Calculations on WAl2 (Cmmm, no. 65) with PBEsol yield a volume of 15.0 Å³/atom.
With PET-OMAD-S (machine-learned potential), we obtain for ordered Ge0.125Si0.875 (Pmm2, no. 25) (strained +4.5% in shear between [100] and [010]) a lowest optical phonon at the zone centre (negative if imaginary) of 99.02 cm⁻¹.